Simulation summary

Formula, Functional, Film–substrate separation [Å]
Mg (0001)/Si3N4 (10−10) (α-silicon nitride structure), r2SCAN+rVV10, 1.58